Computed values

Formula; Symmetry; System; Functional; Calculated energy gap [eV]
Ag6LaSr2; P6/mmm; (10-10) facet, 7.1-Å-thick slab; GGA-PBEsol; 0.00
zinc-blende SnC; -; -; HISS; 2.08
rock-salt MgS; Fm-3m; -; GW (G0W0@PBE); 4.16
Mo2TiS6; Cm; 2D sheet, 1 monolayer; HSE06+D3(BJ); 0.61
Rb2NiCl5; I4mm; -; HSE06 hybrid DFT; 1.75
Ni2PdZr2; -; film with its surfaces parallel to the (100) planes, around 10 Å in thickness, indices relative to the ordered structure's axes, outermost Ni exchanged for Au; GGA-PBEsol; 0.00
SrYCuS3; P21/m; -; HISS; 2.07
CdMg2HgTe4; Cm; -; HSEsol; 1.29